{"compound": "EuPdH3", "space_group": "Pm-3m", "system": "(110) surface, ending in half a plane of H over EuPdH", "method": "r2SCAN", "surface energy [J/m2]": 0.8}
{"compound": "(0001)-oriented SrMg2Bi2 surface", "space_group": "P-3m1", "system": "terminated by Mg over Bi", "method": "r2SCAN+rVV10", "surface energy [J/m2]": 0.6}
{"compound": "reidite (ZrSiO4)", "system": "(101) face, terminated by O over Si, O, O and ZrO", "method": "r2SCAN", "surface energy [J/m2]": 1.7}
{"compound": "(10-10)-oriented CoSn-type RhPb surface", "system": "terminated by half a layer of RhPb over Pb", "method": "r2SCAN", "surface energy [J/m2]": 1.0}
{"compound": "α-MoB2", "space_group": "P6/mmm", "system": "(10-10) surface, ending in half a plane of Mo over B", "method": "r2SCAN", "surface energy [J/m2]": 1.9}
{"compound": "(101)-oriented Ta4NiP surface", "space_group": "P4/mcc", "system": "terminated by 2 Ta over NiP", "method": "r2SCAN", "surface energy [J/m2]": 2.7}
{"compound": "(110)-oriented spinel MgRh2O4 surface", "system": "terminated by half a layer of O over half a layer of Rh, half a layer of O and MgRhO2", "method": "r2SCAN", "surface energy [J/m2]": 2.2}
{"compound": "(100)-oriented La5Ti5O17 surface", "space_group": "Pnnm", "system": "terminated by O (out of 5 O) over 4 O (out of 5 O) and O", "method": "r2SCAN", "surface energy [J/m2]": 1.2}
{"compound": "(001)-oriented Ti3P-type Nb3Si surface", "space_group": "P4_2/n", "system": "terminated by Nb (out of NbSi) over Si (out of NbSi) and Nb", "method": "r2SCAN", "surface energy [J/m2]": 2.5}
{"compound": "(001)-oriented BaTeS3 surface", "space_group": "Pnma", "system": "terminated by S over Ba", "method": "r2SCAN+rVV10", "surface energy [J/m2]": 0.4}
{"compound": "(01-12)-oriented Ba4O3 surface", "space_group": "R-3m", "system": "terminated by half a layer of O over Ba", "method": "r2SCAN+rVV10", "surface energy [J/m2]": 0.5}
{"compound": "(01-12)-oriented Chevrel-phase Mo3Te4 surface", "system": "terminated by Te over half a layer of Te and Mo", "method": "r2SCAN", "surface energy [J/m2]": 0.4}
{"compound": "(100)-oriented Tm3Os surface", "space_group": "Pnma", "system": "terminated by 2 Tm over Os", "method": "r2SCAN", "surface energy [J/m2]": 1.2}
{"compound": "(010)-oriented Sb6O7(SO4)2 surface", "space_group": "Ccc2", "system": "terminated by O over Sb", "method": "r2SCAN", "surface energy [J/m2]": 0.4}
{"compound": "BaPt2P", "space_group": "I41/amd", "system": "(001) surface, ending in half a plane of Pt over BaP", "method": "r2SCAN+rVV10", "surface energy [J/m2]": 1.1}
{"compound": "(110)-oriented NiZnSb surface", "space_group": "F-43m", "system": "terminated by half a layer of NiZnSb over NiZnSb", "method": "r2SCAN", "surface energy [J/m2]": 1.1}
{"compound": "BaCuO2(O2)", "space_group": "P-1", "system": "(011) surface, ending in BaO over O", "method": "r2SCAN", "surface energy [J/m2]": 0.4}
{"compound": "(001)-oriented AgHg2InSe4 surface", "space_group": "I-42m", "system": "terminated by half a layer of Hg over 2 Se", "method": "r2SCAN+rVV10", "surface energy [J/m2]": 0.2}
{"compound": "(101)-oriented ZnMnHfS4 surface", "space_group": "Imma", "system": "terminated by half a layer of Mn over Zn", "method": "r2SCAN", "surface energy [J/m2]": 0.5}
{"compound": "AgTaF6", "space_group": "P42/mcm", "system": "(102) surface, ending in F over F and F", "method": "r2SCAN", "surface energy [J/m2]": 0.2}
{"compound": "Te2SO7", "space_group": "Pmn21", "system": "(100) surface, ending in O over Te", "method": "r2SCAN+rVV10", "surface energy [J/m2]": 0.9}
{"compound": "(001)-oriented HoFeO3 surface", "space_group": "Pnma", "system": "terminated by 2 O over O", "method": "r2SCAN+U", "surface energy [J/m2]": 1.6}
{"compound": "La3Si2", "space_group": "P4/mbm", "system": "(100) surface, ending in La over Si", "method": "r2SCAN", "surface energy [J/m2]": 0.9}
{"compound": "(100)-oriented TmNiC2 surface", "space_group": "Amm2", "system": "terminated by half a layer of Tm over NiC2", "method": "r2SCAN", "surface energy [J/m2]": 2.1}
{"compound": "(001)-oriented K2NaCo(CN)6 surface", "space_group": "P2_1/c", "system": "terminated by N over K and C", "method": "r2SCAN", "surface energy [J/m2]": 0.3}
{"compound": "TcSbO2F8", "space_group": "P21/c", "system": "(010) surface, ending in half a plane of O2F2 over Tc, 2 F, F, 2 F, SbOF2, SbOF2, 2 F, F, 2 F, Tc, O2F2 and Tc", "method": "r2SCAN+rVV10", "surface energy [J/m2]": 0.3}
{"compound": "(0001)-oriented NiO2 surface", "space_group": "R-3m", "system": "terminated by O over Ni", "method": "r2SCAN+U+rVV10", "surface energy [J/m2]": 0.2}
{"compound": "Ba3Sc4O9", "space_group": "R-3m", "system": "(02-27) surface, ending in Ba (out of Ba3Sc4O9) over Ba2Sc4O9 (out of Ba3Sc4O9) and Ba3Sc4O9", "method": "r2SCAN", "surface energy [J/m2]": 1.1}
{"compound": "B-Nb2O5", "space_group": "C2/c", "system": "(100) surface, ending in O over Nb", "method": "r2SCAN", "surface energy [J/m2]": 0.9}
{"compound": "(021)-oriented DyNiGa2 surface", "space_group": "Cmcm", "system": "terminated by Dy over Ga", "method": "r2SCAN", "surface energy [J/m2]": 1.5}
{"compound": "EuCuTeF", "space_group": "P4/nmm", "system": "(100) surface, ending in EuCuTeF over EuCuTeF", "method": "r2SCAN", "surface energy [J/m2]": 0.6}
{"compound": "ZnNi2O3(O2)", "space_group": "C2/m", "system": "(100) face, terminated by Zn over O", "method": "r2SCAN", "surface energy [J/m2]": 1.0}